Simulation summary

bilayer of GaSe-type In2SeTe (Se-In-In-Te from the bottom) on GaSe-type In2SeTe (Te-In-In-Se from the bottom) midway between AbbA BccB and AbbA CaaC stacking, bottom-up stacking notation, uppercase anions
functional: rev-vdW-DF2
remark: not checked against measurements; sensitive to the choice of valence shells
sliding energy measured from the AbbA BccB registry: 25.93 meV per unit cell
interlayer separation measured between the facing planes of atoms: 3.091 Å

bilayer of GaSe-type GaInS2 (S-In-Ga-S from the bottom) on GaSe in AbbA CaaC stacking, anion positions in capital letters, lowest plane first, strained to remove the lattice mismatch
functional: HSE06-D3(BJ) on r2SCAN+rVV10 geometries
remark: not checked against measurements; sensitive to the layer spacing, which this method didn't relax
sliding energy measured from the AbbA BccB registry: -2.67 meV per unit cell

parallel bilayer of GaSe-type AlTe in AbbA AbbA stacking, bottom-up stacking notation, uppercase anions
functional: HSE06-D3(BJ) on r2SCAN+rVV10 geometries
remark: not checked against measurements; sensitive to the layer spacing, which this method didn't relax
sliding energy measured from the AbbA BccB registry: 129.74 meV per unit cell

bilayer of GaSe-type Ga2SSe (Se-Ga-Ga-S from the bottom) on GaSe-type Ga2SSe (S-Ga-Ga-Se from the bottom) in AbbA AbbA stacking, bottom-up stacking notation, uppercase anions
functional: optB86b-vdW
remark: not checked against measurements; sensitive to the choice of valence shells
sliding energy measured from the AbbA BccB registry: 63.88 meV per unit cell
interlayer separation measured between the facing planes of atoms: 3.839 Å

parallel bilayer of GaSe-type AlSe on GaSe midway between AbbA BccB and AbbA CaaC stacking, anion positions in capital letters, lowest plane first, strained to remove the lattice mismatch
functional: HSE06-D3(BJ) on r2SCAN+rVV10 geometries
remark: not checked against measurements; sensitive to the layer spacing, which this method didn't relax
sliding energy measured from the AbbA BccB registry: 19.58 meV per unit cell

a bilayer of GaSe-type GaInTe2 (Te-In-Ga-Te from the bottom) on GaSe-type GaInTe2 (Te-Ga-In-Te from the bottom) midway between AbbA BccB and AbbA CaaC stacking, sites lettered from the bottom, anions in capitals
functional: HSE06-D3(BJ) on r2SCAN+rVV10 geometries
remark: not checked against measurements; sensitive to the layer spacing, which this method didn't relax
sliding energy measured from the AbbA BccB registry: 32.94 meV per unit cell